First-principles data

Task: estimate the rev-vdW-DF2 result for Mg5CdIr4Ag2 (space group I4/mmm) (remark: doubtful: it includes the strain energy of another functional's geometry).
Answer: energy of mixing from Mg3Ir2Ag and Cd3Ir2Ag in the P4/mmm structure 17.98 meV/atom